Simulation summary

β-Ga2O3, C–Mg defect pair (CO–MgGa), charge 0, spin 1/2, on the O site with 3 Ga at a mean 1.91 Å and the Ga site with 6 O at a mean 2.00 Å, about C1 symmetry, nucleus: Ga with 6 O at 1.89 to 2.09 Å, 4.47 Å from the atom with the most spin | HSE06 (remark: the isotropic part lacks core polarization) | isotropic ⁶⁹Ga hyperfine coupling a: 18.1 MHz | axial ⁶⁹Ga hyperfine coupling b (A∥ = a + 2b): 1.18 MHz
the aqueous equilibrium [Pt(C2H7NO)(H2O)2]²⁺ + C2H7NO ⇌ [Pt(C2H7NO)2]²⁺ + 2 H2O, ligand, in any protonation state: ethanolamine | r²SCAN-D4/SMD//B3LYP-D4 with 12 explicit outer waters (remark: the same calculation in ωB97M-V/SMD missed its lab check; the method's mean absolute error on like measurements is 2.9 log units) | log10 of the binding constant at 25 °C: 10.4
out-diffusion of boron at the (100) face of tungsten, 1.2 × 10¹⁴ B atoms/cm², migration from the most favorable site 2.15–4.3 Å deep to the most favorable one no deeper than 2.15 Å | BEEF-vdW + harmonic transition-state theory on rescaled rev-vdW-DF2 geometries and vibrations (remark: not checked against measurements; a lower route may have been missed) | log10 of the rate constant in s⁻¹ (200 °C): -6.1 | log10 of the rate constant in s⁻¹ (300 °C): -2.7 | log10 of the rate constant in s⁻¹ (400 °C): -0.3
gaseous GaMe2(iPr-amd), name: (N,N'-diisopropylacetamidinato)dimethylgallium | binary-encounter-Bethe (BEB) theory on G0W0 levels//ωB97X-D3(BJ) (remark: not checked against measurements) | electron-impact ionization rate coefficient (Maxwellian electrons, kT = 2 eV): 1e-15 m³/s | electron-impact ionization rate coefficient (Maxwellian electrons, kT = 3 eV): 7.8e-15 m³/s | electron-impact ionization rate coefficient (Maxwellian electrons, kT = 5 eV): 4.9e-14 m³/s | electron-impact ionization rate coefficient (Maxwellian electrons, kT = 10 eV): 2.6e-13 m³/s
amorphous In-Ga mixed oxide with a molar In-to-Ga ratio of 1:1, Ga atom (bonded to 4 O; 3.28 Å from the defect) at interstitial H (charge -1; as H on metal; nearest metals Ga at 1.7 Å, In at 1.8 Å, Ga at 2.7 Å, In at 3.1 Å and Ga at 3.3 Å) | r2SCAN (remark: not checked against measurements; a learned potential made the glass; usually not the lowest form at this charge; includes a lasting rearrangement of the glass; without the cell's charged background, about 0.2 eV higher per unit of positive charge; with the core hole its sign may differ) | initial-state Ga 1s binding-energy shift (relative to its element's mean in the defect-free film): -0.28 eV | initial-state Ga 1s binding-energy shift (relative to the same atom without the defect): 0.06 eV
zinc-blende InP, C interstitial defect (C_i), q = +2, defect density 1×10²⁰ cm⁻³, without phonon-carrier scattering | PBEsol (partly with r²SCAN force constants) + T-matrix and Boltzmann transport (remark: the same calculation in r2SCAN missed its lab check on dopants that give free carriers; the defect's scattering is probably a little low; from a small supercell, whose images affect the defect strongly) | mean phonon-defect scattering rate from the force-constant change alone (0.5 THz): 0.73 ns⁻¹ | mean phonon-defect scattering rate from the force-constant change alone (1 THz): 170 ns⁻¹ | mean phonon-defect scattering rate from the force-constant change alone (1.5 THz): 64 ns⁻¹ | mean phonon-defect scattering rate from the force-constant change alone (2 THz): 67 ns⁻¹ | mean phonon-defect scattering rate from the force-constant change alone (3 THz): 50 ns⁻¹
reaction Si2Cl6* → SiCl2SiCl3* + Cl* on Si-terminated IrSi(011) (axes b < a < c) precovered with 7.6 Cl per nm², 1.57 nm² surface supercell | r²SCAN+rVV10//rev-vdW-DF2 (remark: the same calculation in rev-vdW-DF2 missed its lab check on clean surfaces' barriers; the layer rearranges into a higher form than its reference, and a lower one may exist) | activation barrier from the adsorbed reactant: 2.46 eV | energy of the transition state relative to the gas-phase reactant: 2.02 eV | energy of the transition state less that on the clean surface, both relative to the gas: 1.94 eV
Sn segregated to the coincidence interface between Cu(111) and Mo(110), areal solute density 1/1.11 nm⁻², commensurate 10:8 surface cells, θ = 5.3°, ε(Mo) = 0.3%, -1.7% | r2SCAN (remark: not checked against measurements; an idealized interface, with no sites tried inside the Mo; the conductor would break within itself first) | free-surface segregation energy from a substitutional site in bulk Cu (negative if bound) (solute on the Cu fracture surface): -1.52 eV
distorted cubic TaN(100) without adsorbates, N atom (bonded to 2 C and Ta; one of 3 alike) of intact adsorbed Ta(NMe2)5, 0.65 nm⁻² coverage | RPBE ΔSCF on r²SCAN+rVV10 geometries (remark: not checked against measurements; the thin slab distorts; the surface is metastable, as it has a lower form; partly dissociated, with a bond stretched by over 18%; the slab is probably too thin, so it may be 0.4 eV off; the hole is probably overscreened in this small cell; a charge-transfer final state, so the main line may lie higher) | core-level N 1s binding-energy shift (relative to N bonded to 2 C and Ta in gaseous Ta(NMe2)5, a mean over 5 such atoms, after adding the adsorbate-free surface's work function): -1.01 eV
2H-WSe2, O–P defect pair (OSe–PSe), 2H polytype, at the measured lattice, charge 0, C1 symmetry, local vibrational mode: the highest of 7 | PBEsol | harmonic wavenumber: 513 cm-1
single interstitial In atom in a-WSi2, largest interstitial voids as initial sites, relaxed, arithmetic mean over sites | r2SCAN (remark: a learned potential made the glass) | Bader charge of In (at the easiest hop's saddle): 0.38 e | Bader volume of In (at the easiest hop's saddle): 17.0 Å³ | magnetic moment of In (at the easiest hop's saddle): 0 μB | distance from In to its nearest atom (at the easiest hop's saddle): 2.59 Å
h-BN, N–vacancy defect pair (NB–VB), at the measured lattice, charge +1, spin 1, about C2v symmetry, nucleus: N with 1 N at 1.39 Å and 2 B at 1.47 to 1.48 Å, 1.39 Å from the atom with the most spin, mean of 2 alike | r²SCAN on HSE06 geometries | quadrupole coupling eQVzz/h of ¹⁴N: 3.83 MHz | net spin on the atom (in its Voronoi cell): 0.093 electrons